DFT results

- CoUP₂ (P4/nmm, no. 129), (1 0 0)-oriented surface, 3.6 Å film: r²SCAN DOS near EF (about ±0.2 eV) 0.631 states/eV per atom, spin polarization P close to the Fermi level 51.65 %, largest atomic spin magnetic moment 2.220 Bohr magnetons
- Ag₃Au₁₂Pd (P4/mmm, no. 123): HSE12s DOS near EF (about ±0.4 eV) 0.248 states/eV per atom